Computed values

DFT-HSE06 run on BaZrN₂ (P4/nmm), ε_[001] = +3%, uniaxial finished: CBM effective mass = 0.34 m_e
DFT (LDA) run on Mg₂CuAlTe₄ (I4̄2m) finished: CBM effective mass = 0.14 m_e
TASK run on Ag₂HgSnS₂Te₂ (C2) finished: CBM effective mass = 0.09 m_e
r2SCAN+D3(BJ) run on C₄H₁₅B₁₁Br₆Ge (P1̄) finished: CBM effective mass = 1.00 m_e
r2SCAN+D4 run on Sb4TeSe3Cl4 (P3m1) finished: CBM effective mass = 0.27 m_e
BLYP run on CsKInBi (R3m), at 1.5 GPa finished: CBM effective mass = 0.50 m_e
DFT-HSE06 run on CsMg4SbAs2 (P4/mmm), +2% biaxial strain in the (100) plane finished: CBM effective mass = 0.22 m_e
DFT (LDA) run on N3Br (Cmc21), at 4 GPa finished: CBM effective mass = 0.94 m_e
DFT-r2SCAN run on Ba₅Bi₂OSe (P4/mmm) finished: CBM effective mass = 0.25 m_e
DFT-HSE06 run on zirconium germanate (ZrGeO₄) (P4/nbm), ε_biax = +1% in the (001) plane (remark: doubtful) finished: CBM effective mass = 1.21 m_e
rev-vdW-DF2 run on lead sulfide (PbS) (P6₃mc), ε_biax = -1% in the (0001) plane (remark: doubtful: the gap is so narrow that the bands may be inverted) finished: CBM effective mass = 0.14 m_e; vs experiment: unstrained PbS (Fm-3m): electron mass 0.1 m_e
DFT-PBEsol run on Cs₂ZnSnTeSe₃ (Cm) finished: CBM effective mass = 0.48 m_e
HLE17 run on Mg2GeO4 (Fd-3m), at 2.5 GPa finished: CBM effective mass = 0.38 m_e
vdW-DF-cx run on magnesium tin nitride (MgSnN₂) (Cm) finished: CBM effective mass = 0.12 m_e
DFT (LDA) run on C₁₀H₈I₂N₂Pt (C2/c) (remark: doubtful) finished: CBM effective mass = 2.61 m_e
BLYP run on vacancy-ordered double perovskite cesium hexachlorostannate finished: CBM effective mass = 0.77 m_e
DFT-r2SCAN run on Lu₂HfN₂S₂ (I4/mmm) finished: CBM effective mass = 0.26 m_e
HSE06+D3 run on La₂GeCl₂ (R3̄m), ε_biax = +1.6% in the (0001) plane finished: CBM effective mass = 0.43 m_e
OFR2 run on BaTiSn₂O₆ (P4mm) (remark: doubtful: it relaxed to a cell whose proportions differ from the given one's by over 8%) finished: CBM effective mass = 0.32 m_e
DFT-HSE06 run on USrO4 (R-3m) (remark: doubtful) finished: CBM effective mass = 3.22 m_e
r2SCAN+D4 run on C6H18AlCl3N2 (Pnma), +1% uniaxial strain along [100] finished: CBM effective mass = 1.14 m_e
MS2 run on Ba₂SrSn₂O₇ (I4/mmm), at 15 GPa finished: CBM effective mass = 0.38 m_e
r2SCAN+D3(BJ) run on Ga₅Al₃Se₇S (P3m1), +4.5% [112̄0]/[0001] shear strain finished: CBM effective mass = 0.28 m_e
DFT (LDA) run on NaCaIrH₆ (P4/nmm) finished: CBM effective mass = 0.53 m_e